Simulation summary

[DFT-r2SCAN] Mn3Co4Ge in I4/mmm, (105) surface: surface energy per unit area = 2.33 J/m^2
[DFT-r2SCAN] (130)-oriented orthorhombic V3CP surface in No. 63: surface energy per unit area = 1.51 J/m^2
[DFT-PBEsol] (11-20)-oriented hexagonal Nb3AsTe3 surface in No. 176: surface energy per unit area = 1.03 J/m^2
[DFT-r2SCAN] (210)-oriented orthorhombic YIrAl surface in No. 62: surface energy per unit area = 1.41 J/m^2
[DFT-r2SCAN] (111)-oriented spinel magnesium scandium selenide surface in No. 227: surface energy per unit area = 0.72 J/m^2
[r²SCAN+rVV10] (112)-oriented tetragonal Nb5Si2As surface in No. 140: surface energy per unit area = 2.37 J/m^2
[DFT-r2SCAN] (110)-oriented cubic Al32PN31 surface in No. 215: surface energy per unit area = 2.25 J/m^2
[DFT-r2SCAN] (001)-oriented monoclinic Ta5Ru surface in No. 12: surface energy per unit area = 2.91 J/m^2
[r²SCAN+rVV10] (100)-oriented tetragonal CeZrIn6 surface in No. 123: surface energy per unit area = 1.07 J/m^2
[DFT-r2SCAN] LaNb2Ge2 in I4/mmm, (105) surface: surface energy per unit area = 1.64 J/m^2
[DFT-r2SCAN] (114)-oriented tetragonal NaAg7Ta4Nb4O24 surface in No. 107 (remark: may be polar): surface energy per unit area = 1.92 J/m^2
[DFT-r2SCAN] (321)-oriented tetragonal Ta5Ga3 surface in No. 140: surface energy per unit area = 2.54 J/m^2
[DFT-r2SCAN] (112)-oriented tetragonal Fe7Al surface in No. 139: surface energy per unit area = 2.44 J/m^2
[r²SCAN+rVV10] Na2Zn2Se3 in C2/c, (20-1) surface: surface energy per unit area = 0.39 J/m^2
[DFT-r2SCAN] tilasite (CaMg(AsO4)F), (100) surface plane: surface energy per unit area = 0.61 J/m^2
[DFT-r2SCAN] GdCo2Ni2B in Cmmm, (001) surface: surface energy per unit area = 2.07 J/m^2